At the r2SCAN level, NaO4RbS (No. 159) shows an in-plane (ab) electron effective mass of 0.57 m₀ and an effective mass of electrons along the crystallographic c axis of 0.61 m₀. According to r2SCAN+rVV10, C12H16FeN2O8 (No. 12) has an effective mass of conduction electrons along a direction inclined 10° to the reciprocal lattice vector a* of 2.1 m₀, a conduction-band effective mass along b of 3.4 m₀ and an electron effective mass at 10° from the c axis of 3.8 m₀.